DFT results

At the rev-vdW-DF2 level, BI2 on B-precovered Mo(110) (23.2 B/nm²) (1.12 nm² cell) shows a shortest bond from adsorbate B to surface B of 1.76 Å, a shortest bond from adsorbate I to surface B of 2.37 Å and a longest I-B bond length within the adsorbate of 2.40 Å.